Simulation summary

DFT-r2SCAN run on L12 AlCu3 in Pm-3m finished: DOS near E_F (about ±0.2 eV) = 0.288 states/eV per atom, Fermi velocity averaged over the Fermi surface = 11.18 10⁵ m/s
DFT-r2SCAN run on Hf₂N₂O in I4/mmm, No. 139 finished: theoretical VBM–CBM gap = 2.34 eV
rVV10 run on AgTlSnCl5F in P1 (remark: without LO-TO splitting) finished: ω_max(Γ) = 444 cm-1
DFT-r2SCAN run on BaF₆V₂ in P3̄1m, No. 162 (remark: not the ground state) finished: electron effective mass m* = 0.55 m_0
DFT-r2SCAN run on Ni2AuPb in Fm-3m finished: ΔH_f = 0.15 eV atom⁻¹
r²SCAN+SOC run on AuCu3In2 in Amm2 finished: ΔH_f = -0.03 eV atom⁻¹
DFT-r2SCAN run on Cd₂K₂OSe₂ in C2/m, No. 12, -3% biaxial strain in the (010) plane finished: lowest zone-center optical phonon frequency (negative if imaginary) = 66.65 cm-1
DFT-r2SCAN run on In₂MoO₈S in Cmmm, No. 65 finished: atomic volume = 11.0 Å^3/atom